crystal, space group, theory, magnetic moment per atom [μ_B/atom]
TaTiPd4Zn2, Cmmm, PBEsol+SOC, 0.07